PBEsol+DMFT predicts that NbVAu10 [C2/m] (remark: not the ground state) has a calculated bandgap energy of 0.00 eV. hybrid DFT (HSE06) predicts that the (110) surface of ScHfGe4 (scandium hafnium germanide) [Amm2] (thickness t = 8.0 Å) has a calculated bandgap energy of 0.00 eV. optPBE-vdW gives the BaPtTeO6(11-20) surface [P312] (thickness t = 7.9 Å) (remark: doubtful: the cells may differ in a second way, such as a distortion that only some of them made, so their differences needn't come from the stated change) a calculated bandgap energy of 0.58 eV. hybrid DFT (HSE06) predicts that the intermetallic MgPdAu6(100) surface [I4/mmm] (thickness t = 8.0 Å) has a calculated bandgap energy of 0.00 eV. DFT (r2SCAN) gives MgIn2CuAl3Ge2 [Amm2] a calculated bandgap energy of 0.00 eV. evGW@r2SCAN gives GaIn2N3 (gallium indium nitride) [Cc] a calculated bandgap energy of 0.71 eV. WC predicts that a thin (10-10)-oriented layer of Mo2GaC (molybdenum gallium carbide) (roughly 8 Å in thickness, outermost Ga sites occupied by Sn) has a calculated bandgap energy of 0.00 eV. DFT (r2SCAN) gives Mn5Fe [P1] a calculated bandgap energy of 0.00 eV. DFT (PBEsol) predicts that the intermetallic MgCu6Zn6(10-11) surface [P6/mmm] (thickness t = 3.8 Å) has a calculated bandgap energy of 0.00 eV. DFT (LDA) predicts that the (11-20) surface of HfTa2NbC4 (hafnium tantalum niobium carbide) [R3m] (thickness t = 7.9 Å) has a calculated bandgap energy of 0.00 eV. DFT (r2SCAN) gives intermetallic Ti2V4Pd3 [Fmm2] a calculated bandgap energy of 0.00 eV. vdW-DF-cx predicts that a sheet of Ga4TeSeS2 has a calculated bandgap energy of 1.51 eV. DFT (LDA) predicts that a freestanding sheet of Sb2SSeTe [C2/m] (3-layer) (remark: doubtful: the gap is so narrow that the bands may be crossed or inverted) has a calculated bandgap energy of 0.06 eV. hybrid DFT (HSE06) predicts that the intermetallic Zr3Ir2PdAl3(10-10) surface [P-62m] (thickness t = 12.3 Å) has a calculated bandgap energy of 0.00 eV. DFT (r2SCAN) predicts that the (100) surface of Rh5Pt2 [I4/mmm] (6.7 Å film) has a calculated bandgap energy of 0.00 eV. HISS+SOC predicts that a (10-10) film of MgLaPd2Ge2 (about 8 Å thick (on the ordered crystal's own axes), with Ni for the outermost Pd) has a calculated bandgap energy of 0.00 eV. hybrid DFT (HSE06) predicts that the intermetallic RuRhPtAl3(010) surface [Amm2] (thickness t = 4.2 Å) has a calculated bandgap energy of 0.00 eV. HSEsol gives Ba2IrBiO6 (barium iridium bismuth oxide) [P-1] (remark: doubtful) a calculated bandgap energy of 0.88 eV. hybrid DFT (HSE06) gives intermetallic BaMg6Ag4 [P-6m2] a calculated bandgap energy of 0.00 eV. HISS predicts that TiVO4 [I41md] (remark: doubtful) has a calculated bandgap energy of 2.93 eV. hybrid DFT (HSE06) gives the (001) surface of RbMnO4 (rubidium manganese oxide) [Pnma] (thickness t = 11.4 Å) a calculated bandgap energy of 3.54 eV. hybrid DFT (HSE06) gives the ordered Ta0.375Nb0.625(110) surface [P4/mmm] (thickness t = 6.9 Å) a calculated bandgap energy of 0.00 eV. DFT (r2SCAN) predicts that the intermetallic Mg2Sc3Ni2(110) surface [Cmmm] (thickness t = 10.8 Å) has a calculated bandgap energy of 0.00 eV. DFT (PBEsol) predicts that VRuRhZn [F-43m] has a calculated bandgap energy of 0.00 eV. DFT (r2SCAN) predicts that the Sn2AsTe(11-20) surface [R-3m] (thickness t = 6.3 Å) has a calculated bandgap energy of 0.00 eV. GW (G0W0@r2SCAN) predicts that PbFI [P4/nmm] has a calculated bandgap energy of 2.94 eV. HISS gives Ba3Al2GeSi [Imm2] a calculated bandgap energy of 0.00 eV. hybrid DFT (HSE06) predicts that the (11-20) surface of InAl2P2Sb [P3m1] (4.1 Å film) has a calculated bandgap energy of 2.48 eV. hybrid DFT (HSE06) gives a thin (100)-oriented layer of intermetallic Fe2Pd3Ni (t_film ≈ 12 Å, surface ∥ parent {112}_tet, Ru replacing the outermost Fe) a calculated bandgap energy of 0.00 eV. vdW-DF-C09 predicts that ordered Cs1.5Rb0.5LiSb [Pm] has a calculated bandgap energy of 0.77 eV. PBEsol+DMFT gives a thin (0001)-oriented layer of intermetallic TiCo3 (roughly 8 Å in thickness, outermost Ti sites occupied by Mn) a calculated bandgap energy of 0.00 eV. vdW-DF2 gives the intermetallic Ba2Zn2Al(010) surface [C2/m] (thickness t = 9.9 Å) a calculated bandgap energy of 0.00 eV.